DFT results

| Compound | Case | Method | Remark | Base-10 logarithm of the desorption rate constant in s⁻¹ at 200 °C | Base-10 logarithm of the desorption rate constant in s⁻¹ at 300 °C | Base-10 logarithm of the desorption rate constant in s⁻¹ at 400 °C |
|---|---|---|---|---|---|---|
| NH3 adsorbed on Ir(100) | - | detailed balance with unit sticking on rev-vdW-DF2 | this method missed its lab check on binding energies | 1.6 | 4.0 | 5.6 |
| Al(C5H7O2)Cl2 adsorbed on Al-terminated Ni2Al3(10-11) | acac: acetylacetonate | detailed balance with unit sticking on rev-vdW-DF2 | this method missed its lab check on binding energies | -10.5 | -5.3 | -1.7 |
| CH3NH2 on aluminum-terminated D0₂₃-structured ZrAl3(110) | - | detailed balance with unit sticking on RPBE//rev-vdW-DF2 | the same calculation in rev-vdW-DF2 missed its lab check on binding energies | 10.3 | 11.3 | 12.0 |
| SiH2Cl2 adsorbed on the Rh (100) facet | - | detailed balance with unit sticking on optB88-vdW//rev-vdW-DF2 | the same calculation in rev-vdW-DF2 missed its lab check on binding energies; some starts fell apart, so it may be short-lived | 8.9 | 10.0 | 10.8 |
| Al(N(CH3)2)Cl2 adsorbed on Al/Cu-terminated η2-CuAl(001) (axes b < c < a) | - | detailed balance with unit sticking on optB88-vdW//rev-vdW-DF2 | the same calculation in rev-vdW-DF2 missed its lab check on binding energies | -10.1 | -5.1 | -1.7 |
| cyclo[CH2CH2CH2CH2CH2] adsorbed on Mo/Si-terminated tetragonal MoSi2(110) | - | detailed balance with unit sticking on rev-vdW-DF2 | this method missed its lab check on binding energies | 9.8 | 10.8 | 11.5 |
| AlH2(N(CH3)2)* on mixed Al/Ru-terminated RuAl(110) | - | detailed balance with unit sticking on r2SCAN+rVV10//rev-vdW-DF2 | the same calculation in rev-vdW-DF2 missed its lab check on binding energies; the slab's lower magnetic state isn't used | -28.9 | -21.0 | -15.6 |
| Al(CH3)2Cp adsorbed on Al/Cu-terminated θ-CuAl2(101) | - | detailed balance with unit sticking on rev-vdW-DF2 | this method missed its lab check on binding energies | 5.2 | 7.4 | 8.9 |